When CdCsS3Sc in Cmcm, no. 63 is calculated with r²SCAN, the 50th-percentile optical transition energy is 5.817 eV.
When ordered GeSe0.5Te0.5 in Pm, no. 6 is calculated with LAK, the 50th-percentile optical transition energy is 2.835 eV.
We ran TASK on β-C2CuRb and found that its 50th-percentile optical transition energy is 5.094 eV.
When Mg3S2Se2Zn in Pm, no. 6 (2 + 2 superlattice) is calculated with GGA-PBEsol, the 50th-percentile optical transition energy is 6.075 eV.
When BCuHg2S4 in I-4, no. 82 is calculated with HSE, the 50th-percentile optical transition energy is 5.318 eV.
We ran HSE12 on CaCdP in C2/m and found that its 50th-percentile optical transition energy is 4.218 eV.
When Ba2Br2CNP in Cm, no. 8 is calculated with evGW0@r2SCAN, the 50th-percentile optical transition energy is 9.299 eV.
We ran HSE on BiInO8V2 in I-4, no. 82 (1 + 1 superlattice) and found that its 50th-percentile optical transition energy is 7.303 eV.
When GeS2 in P42/nmc is calculated with DFT-LDA, the 50th-percentile optical transition energy is 5.275 eV.
We ran HSE on SSeY in Pmmm, no. 47 (1 + 1 superlattice) and found that its 50th-percentile optical transition energy is 6.167 eV.
We ran r²SCAN on Pb3SnSeSTe2 in Cm (1 + 1 superlattice) and found that its 50th-percentile optical transition energy is 2.541 eV.
We ran sX-LDA on AuO in C2/m, no. 12 and found that its 50th-percentile optical transition energy is 3.432 eV.
When T-YTaO4 in I41/a is calculated with GGA-PBEsol, the 50th-percentile optical transition energy is 8.474 eV.
When BCuS2 in I-42d, no. 122 is calculated with GGA-PBEsol, the 50th-percentile optical transition energy is 5.285 eV.
When AlGaS2Te in Pmm2, no. 25 (2 + 2 superlattice) is calculated with HSE, the 50th-percentile optical transition energy is 6.622 eV.
We ran r2SCANh on ordered Sc0.5Al0.5N in Pmc21, no. 26 and found that its 50th-percentile optical transition energy is 7.745 eV.
We ran r²SCAN on Bi2CaO4 in C2/m, no. 12 and found that its 50th-percentile optical transition energy is 6.781 eV.
When tetragonal scheelite BVO is calculated with LDA+U, the 50th-percentile optical transition energy is 5.346 eV.
When cubic KTO is calculated with RS-DDH, the 50th-percentile optical transition energy is 9.037 eV.
When As2LaO2YZn2 in P21/m, no. 11 (2 + 2 superlattice) is calculated with r²SCAN, the 50th-percentile optical transition energy is 4.374 eV.
We ran HSE on delafossite CuScO2 in R-3m and found that its 50th-percentile optical transition energy is 7.752 eV.
When Al2SSe2 in I41md, no. 109 is calculated with RS-DDH, the 50th-percentile optical transition energy is 7.747 eV.
We ran r²SCAN on GeMg2O6Sn in Amm2, no. 38 (2 + 2 superlattice) and found that its 50th-percentile optical transition energy is 10.62 eV.
We ran M11-L on magnesium sesquicarbide (Mg2C3) in C2/m, no. 12 and found that its 50th-percentile optical transition energy is 4.730 eV.